We ran HSE06//r2SCAN+rVV10 on the removal of one surface atom as PF3(g) on initially bare InP(110), after adsorbing 6.1 HF per nm² (1.47 nm² cell) (remark: not checked against measurements; an upper bound) and found that its removal energy of the most easily removed site found, with surface species providing any ligands is 1.68 eV.
We ran r2SCAN+rVV10 on the removal of one surface atom as H2O(g) on hydroxylated rutile SnO2(110), with 4.7 terminal OH and 4.7 bridging OH per nm², after adsorbing 3.1 HCl per nm² (lateral cell area of 1.29 nm²) (remark: not checked against measurements; an upper bound; sensitive to the slab's thickness) and found that its removal energy of the most easily removed site found, with surface species providing any ligands is 0.85 eV.
We ran rev-vdW-DF2//r2SCAN+rVV10 on the removal of one surface atom as Ru(g) on RuAl(110) surface carrying 8.0 adsorbed nitrogen atoms per nm², with no adsorbates beforehand (lateral cell area of 1.00 nm²) (remark: not checked against measurements; an upper bound; r2SCAN+rVV10's magnetism here may be an artefact; this coverage is unstable against its neighbours, or a lower structure was missed) and found that its removal energy of the most easily removed site found, with surface species providing any ligands is 7.82 eV.
We ran r2SCAN+rVV10 on the removal of one surface atom as H2O(g) on amorphous HfO2 with 6.7 OH per nm², after adsorbing 5.0 HCl per nm² (1.20 nm² cell) (remark: not checked against measurements; a rebuilt layer, which a real surface needn't reach; an upper bound; one patch of a glass that a learned potential made) and found that its removal energy of the most easily removed site found, with surface species providing any ligands is 0.91 eV.